DFT results

AM05 gives SrCaAg2As2 (P-3m1, No. 164) an enthalpy of formation of -0.76 eV per atom.